bare rutile TiO2(110), reaction Ti* + SnCl4(g) → [1 Sn in Ti's place]* + TiCl4(g) at a top Ti atom (originally bonded to 5 O), 1.15 nm² cell
functional: r²SCAN+rVV10
remark: not checked against measurements; sensitive to the slab's thickness
conversion reaction energy: 1.16 eV